{"formula": "WC-type MoP", "case": "(11-20) surface, 11.2 Å thick", "xc": "PBE", "remark": "doubtful: it includes the strain energy of another functional's geometry", "specific surface energy [J/m²]": 2.41}
{"formula": "B1 CaTe", "case": "(110) surface, 4.5 Å thick", "xc": "LDA", "specific surface energy [J/m²]": 0.65}
{"formula": "B3 ZnO", "case": "(110) surface, 11.3 Å thick", "xc": "WC", "remark": "doubtful: it includes the strain energy of another functional's geometry", "specific surface energy [J/m²]": 1.02}
{"formula": "InGaPSb", "sg": "P3m1, trigonal", "case": "(11-20) surface, 6.3 Å thick", "xc": "PBEsol", "specific surface energy [J/m²]": 0.55}